formula, symmetry, system, theory, remark, specific surface energy [J/m2]
ZrW2, Fd-3m, (110) surface, r²SCAN, -, 3.19
rhombohedral Ti3La4O12(11-26) surface, R-3, -, r²SCAN, -, 1.14
orthorhombic Al26Ti13Li(001) surface, Pmmm, -, r²SCAN, -, 1.16
Sc2Ge2O7, Fd-3m, (100) surface, r²SCAN, perhaps lowered by a distortion, 2.08